{"formula": "S-decorated Σ7 (21-30)[0001] STGB of HCP Ru", "case": "1.64 solute atoms per nm²", "xc": "r2SCAN", "remark": "this method missed its lab check", "solute segregation energy from its most stable site in bulk Ru to the most favourable segregation site (negative for exothermic segregation) [eV]": -2.45}